Simulation summary

SrBi2O3(TeO3) (space group Cmc2_1, orthorhombic) by DFT (r2SCAN) => net magnetic moment 0.00 μB per atom
Rb4CaSb2 (space group R-3m, rhombohedral) by r²SCAN+rVV10 => formation energy -0.51 eV per atom
LiLa3Bi5 (space group P6_3/mcm, hexagonal) by PBEsol, Reuss's bound at 300 K => Reuss bulk modulus at 300 K by PBEsol 48.3 GPa
Tb2MgPd (space group Fm-3m) by DFT (r2SCAN) => density 7.79 g/cm³, energy above competing phases 138 meV/atom, states at Fermi level 0.44 per eV per atom
La4P3Se (space group Pm-3m, cubic) by DFT-PBEsol => resistivity at 300 K 25.9 μΩ cm
Cu2TlGa5 (space group P4/nmm, tetragonal) by DFT (r2SCAN) => formation energy -0.03 eV per atom
Zr3P (space group I-4) by DFT (r2SCAN) => root-mean-square Fermi velocity 1.66 10⁵ m/s
Sc5Zr3In4N4 (space group P3m1) by DFT-PBEsol => lowest plasma frequency of any direction 0.58 eV, highest plasma frequency of any direction 4.47 eV, root-mean-square Fermi velocity 4.93 10⁵ m/s, resistivity times mean free path 19.5 10⁻¹⁶ Ω m², resistivity times mean free path, along the best axis 13.1 10⁻¹⁶ Ω m², resistivity times mean free path, along the worst axis 604.4 10⁻¹⁶ Ω m²
Zn3Mo4S8Cl6 (space group P312, trigonal) by hybrid DFT (HSE06) => calculated band gap 2.28 eV
NaAuSn (space group Pnma, orthorhombic) by r²SCAN, for the best-conducting or the mean polarisation => energy of the lowest plasmon for the best-conducting or the mean polarisation 10.83 eV
CsTlO(CO3) (space group P-6) by DFT (r2SCAN) => net magnetic moment 0.00 μB per atom
Mo2BC (space group Cmcm, orthorhombic) by r²SCAN+rVV10 => formation energy -0.30 eV per atom
Au4Tl3 (space group R-3m, rhombohedral) by DFT (r2SCAN) => density 14.52 g/cm³, energy above competing phases 27 meV/atom, cohesive energy 2.87 eV/atom, states at Fermi level 0.31 per eV per atom
CaAgF3 (space group R-3, rhombohedral) by r²SCAN+rVV10 => density 4.64 g/cm³, energy above competing phases 107 meV/atom, cohesive energy 4.54 eV/atom
K2PtH4 (space group P4_2/mnm, tetragonal) by DD-r²SCANH with spin-orbit coupling => excess of the least direct gap over the band gap by DD-r2SCANH 0.01 eV
K3InF6 (space group R-3) by hybrid DFT (HSE06) => calculated band gap 7.63 eV